1. InB3N4 (space group Cm): rev-vdW-DF2 density 4.117 g/cc, average nearest-neighbor distance ⟨dNN⟩ 1.544 Å, length of lattice vector a 6.589 Å, lattice parameter b 2.639 Å, unit-cell parameter c 9.706 Å, lattice parameter β (conventional cell) 103.7 °